ordered W$_{0.5}$Mo$_{0.5}$O$_2$ in P$\bar{6}$m2 (+1% strain applied along the [1$\bar{1}$00] axis) was studied in r2SCAN+rVV10, where its lowest optical phonon at the zone centre (negative if imaginary) equals 29.68 cm⁻¹.